Simulation summary

We ran r2SCAN-D4//ωB97X-D3(BJ) on the gas-phase dissociative ionization e⁻ + AlMe2(OCH2CF3) → AlMe2⁺ + OCH2CF3 + 2 e⁻ (remark: not checked against measurements) and found that its thermochemical threshold at 0 K is 11.18 eV.
We ran ωB97M-V//ωB97X-D3(BJ) on the gas-phase dissociative ionization e⁻ + AsH2(NEtMe) → AsH2⁺ + NEtMe + 2 e⁻ (remark: not checked against measurements) and found that its thermochemical threshold at 0 K is 11.51 eV.
We ran B2GP-PLYP-D3(BJ)//ωB97X-D3(BJ) on the gas-phase dissociative ionization e⁻ + InMe2(NHMe) → InMe2⁺ + NHMe + 2 e⁻ (remark: not checked against measurements) and found that its thermochemical threshold at 0 K is 8.73 eV.
When the gas-phase dissociative electron attachment e⁻ + SiEtCl → SiCl + C2H5⁻ is calculated with CCSD(T)//ωB97X-D3(BJ) (remark: not checked against measurements), the thermochemical threshold at 0 K is 3.18 eV.
We ran r2SCAN-D4//ωB97X-D3(BJ) on the gas-phase reaction e + CF3CH2OCF2CHF2 → CHF2CFOCH2CF3 + F⁺ + 2e (parent molecule: 1,1,2,2-tetrafluoroethyl 2,2,2-trifluoroethyl ether) and found that its thermochemical threshold at 0 K is 22.61 eV.
When the electron-impact fragmentation of CF2Br2 gas into the cation CFBr2⁺ and the atomic anion F⁻ is calculated with PBE0-D3(BJ)//ωB97X-D3(BJ) (remark: not checked against measurements), the thermochemical threshold at 0 K is 9.50 eV.
We ran ωB97M-V//ωB97X-D3(BJ) on electron-impact ion-pair formation of Os⁺ and O⁻ from gas-phase OsO (remark: not checked against measurements; a ground state's spin is unsure; spin-contaminated; lacks the spin-orbit correction) and found that its thermochemical threshold at 0 K is 11.78 eV.
When the gas-phase dissociative ionization e⁻ + AcOEt → CH3CH2OCO + CH3⁺ + 2 e⁻ (parent molecule: ethyl acetate) is calculated with B2GP-PLYP-D3(BJ)//ωB97X-D3(BJ) (remark: this method's mean absolute error is over its lab check's limit), the thermochemical threshold at 0 K is 13.66 eV.
When the electron-impact fragmentation of MoHF gas into the cation MoF⁺ and the atomic anion H⁻ is calculated with ωB97M-V//ωB97X-D3(BJ) (remark: not checked against measurements), the thermochemical threshold at 0 K is 9.69 eV.
We ran B2GP-PLYP-D3(BJ)//ωB97X-D3(BJ) on the gas-phase dissociative ionization e⁻ + Zr(MeCp)Me(OMe) → Zr(MeCp)(OMe)⁺ + CH3 + 2 e⁻ (remark: not checked against measurements) and found that its thermochemical threshold at 0 K is 8.58 eV.
When the gas-phase dissociative electron attachment e⁻ + MoCl3(NH2) → MoCl3⁻ + NH2 is calculated with r2SCAN-D4//ωB97X-D3(BJ) (remark: not checked against measurements), the thermochemical threshold at 0 K is 0.81 eV.
We ran CCSD(T)//ωB97X-D3(BJ) on the gas-phase dissociative electron attachment e⁻ + AlCl(OH) → AlCl + OH⁻ (remark: not checked against measurements) and found that its thermochemical threshold at 0 K is 1.62 eV.
We ran r2SCAN-D4//ωB97X-D3(BJ) on the gas-phase ion-pair formation e⁻ + SI → S⁺ + I⁻ + e⁻ (remark: not checked against measurements) and found that its thermochemical threshold at 0 K is 9.74 eV.
When the gas-phase dissociative ionization e⁻ + Ru(Me-amd)2(CO) → Ru(Me-amd)2 + CO⁺ + 2 e⁻ (Me-amd: N,N'-dimethylacetamidinato) is calculated with r2SCAN-D4//ωB97X-D3(BJ) (remark: not checked against measurements), the thermochemical threshold at 0 K is 15.97 eV.
When the electron-impact fragmentation of CoOI2 gas into the cation CoI2⁺ and the atomic anion O⁻ is calculated with B2GP-PLYP-D3(BJ)//ωB97X-D3(BJ) (remark: not checked against measurements; a ground state's spin is unsure), the thermochemical threshold at 0 K is 9.76 eV.
When electron-impact ion-pair formation of B⁺ and F⁻ from gas-phase BF is calculated with CCSD(T)//ωB97X-D3(BJ) (remark: not checked against measurements), the thermochemical threshold at 0 K is 12.64 eV.